Computed values

Q: What does OFR2 give for a neutral native Mo interstitial (Moᵢ) in Mo₂Ge₃ (No. 12) (30-atom cell, Mo-rich) (remark: doubtful: it includes the strain energy of another functional's geometry)?
A: The formation energy is 0.37 eV.